DFT results

1. perovskite calcium titanate [Pnma, no. 62], vanadium at the Ti position, 1/8 substitution: r²SCAN net spin moment of the cell 1 μB, largest spin moment on one atom 0.797 μB
2. niobium chromium nitride (Nb4CrN5) [I4/m, no. 87], (001) facet, film thickness 8.6 Å: PBEsol+DMFT calculated band gap 0.0 eV
3. Na3B20 [P2/m], C substituting for B (site 2 of 6), 1 in 40: r²SCAN density of states within about 0.4 eV of the Fermi level 0.042 states/eV per atom
4. hexagonal close-packed aluminum, Hg substitutional, 1/48 substitution: MACE-MPA-0 (machine-learned potential) substitution energy 0.7 eV
5. magnesium zinc cadmium oxide (Mg4ZnCdO6) [C2, no. 5]: vdW-DF-cx mean electron mass 0.28 m_e
6. KNbO3 (potassium niobate) [Amm2, no. 38], neutral interstitial F, 30 atoms per supercell: HSE largest shift of a host atom 1.420 Å
7. manganese germanide (Mn5Ge) [Cmmm, no. 65], (100) facet, film thickness 7.4 Å: r²SCAN (remark: doubtful) density of states within about 0.2 eV of the Fermi level 0.869 states/eV per atom, spin polarisation near the Fermi level -18.96 %, largest spin moment on one atom 3.560 μB
8. potassium lithium silver iodide (KLi2AgI4) [Aem2, no. 39]: HISS mean electron mass 0.37 m_e
9. copper tin telluride (Cu2SnTe3) [Cc, no. 9]: SevenNet-0 (machine-learned potential) volume 29 Å³/atom
10. Au5Ag6Cu intermetallic [Immm, no. 71]: vdW-DF2 (remark: doubtful: it includes the strain energy of another functional's geometry) energy of formation 0.1 eV/atom
11. Ga3In3PAs5 [Cm, no. 8], Al at the Ga position (site 2 of 3), 1/9 substitution: SevenNet-0 (machine-learned potential) substitution energy -0.4 eV
12. Cs2PbTe2 [C2/c], I substituting for Te, 1 in 12: HISS calculated widest gap near the Fermi level 0.940 eV, calculated gap between filled and empty levels 0.940 eV, net spin moment of the cell 1 μB, largest spin moment on one atom 0.274 μB
13. PbSnBeMgP4 [I-4, no. 82]: LDA (VWN) calculated band gap 0.6 eV
14. MgLa2 intermetallic [I4/mmm, no. 139], Y at the La position, 1/18 substitution: HSE density of states within about 0.4 eV of the Fermi level 0.993 states/eV per atom
15. Ag4Zn5 intermetallic, (100) slab, around 8 Å thick, {110} surface in the parent cubic setting: r²SCAN work function 4.2 eV
16. barium copper manganese selenide (BaCuMnSe3) [Cmcm, no. 63]: MACE-MPA-0 (machine-learned potential) volume 24 Å³/atom
17. Sn3Pd2RhYLa2 [Amm2, no. 38]: MACE-MPA-0 (machine-learned potential) energy of formation -0.9 eV/atom
18. In2S2Se [C2/c, no. 15], (001) facet, film thickness 14.9 Å: r²SCAN electron affinity 5.5 eV
19. barium indium oxide (Ba7In3O2) [P2/m, no. 10], La at the Ba position (site 3 of 4), 1/14 substitution: r2SCAN+D3(BJ)-ATM density of states within about 0.4 eV of the Fermi level 0.480 states/eV per atom
20. Sc2Ga3AlN6 [Cmmm], (010) surface, 12.8 Å film: sX-LDA calculated band gap 1.2 eV
21. ytterbium manganese sulfide (Yb2MnS4) [Fd-3m, no. 227], neutral missing Yb atom, 28 atoms per supercell: HSE (remark: 4f moments left out) net spin moment of the cell 17 μB, largest spin moment on one atom 4.333 μB
22. Ta3Pt5 [Cmmm]: HSE volume 16 Å³/atom
23. ZrIr4Sn6 intermetallic, (001) slab, ~10 Å thick, indexed on the ordered crystal's axes, outermost Sn replaced by Ge: HSE calculated band gap 0.0 eV
24. cesium sodium vanadium oxide (Cs2NaVO4) [P21/m, no. 11], (010) facet, film thickness 12.3 Å: HSE calculated band gap 5.0 eV
25. Sc3Cu2Ga9 [C2/m], Zr substituting for Sc (next to 2 Cu and 10 Ga), 1 in 6: r²SCAN density of states within about 0.4 eV of the Fermi level 0.309 states/eV per atom
26. Mg3In2Sn3 intermetallic [P-1, no. 2], Cd at the Sn position (next to 4 In, 6 Mg and 2 Sn), 1/12 substitution: r²SCAN (remark: doubtful: the cells may differ in a second way, such as a distortion that only some of them made, so their differences needn't come from the stated change) density of states within about 0.4 eV of the Fermi level 0.352 states/eV per atom
27. titanium niobium carbide (TiNbC) [R3m, no. 160]: HSE density of states within about 0.4 eV of the Fermi level 0.498 states/eV per atom
28. barium manganese phosphide (BaMnP) [P4/nmm, no. 129], (100) facet, film thickness 7.5 Å: HSE (remark: doubtful: it includes the strain energy of another functional's geometry) surface energy 0.7 J/m2
29. GaInSTe [Pm, no. 6], neutral missing In atom (next to 1 In and 3 Te), 32 atoms per supercell: GAM (remark: doubtful) calculated widest gap near the Fermi level 0.335 eV
30. TiNi2Al [Fm-3m], (110) surface, 4.1 Å film: r²SCAN work function 4.3 eV
31. IrPTe [Pbca], (001) surface, 6.1 Å film: r²SCAN surface energy 0.7 J/m2
32. Hf2Zr3Sb3 [P63/mcm], Nb substituting for Hf, 1 in 8: GGA-PBEsol density of states within about 0.4 eV of the Fermi level 0.843 states/eV per atom